HfSF in P2_13 was studied in DFT-r2SCAN, where its T_vis (daylight, 10 nm thick film) equals 78 %, its localized surface plasmon resonance quality factor −ε_1/ε_2 at 633 nm equals 0.00, its R at 633 nm equals 13 %, its 633 nm reflectivity contrast between light polarizations equals 0 points, its average interband ε_2 from 800 to 2500 nm equals 16.7 and its average C_abs/V of a small sphere in water (λ = 700–1350 nm) equals 20.0 μm² per μm³. ordered HgSe0.8S0.2 in R3m was studied in r2SCAN+rVV10, where its T_vis (daylight, 10 nm thick film) equals 47 %, its localized surface plasmon resonance quality factor −ε_1/ε_2 at 633 nm equals 0.00, its R at 633 nm equals 30 %, its 633 nm reflectivity contrast between light polarizations equals 0 points and its redness minus yellowness (a* − b*) equals -5.0.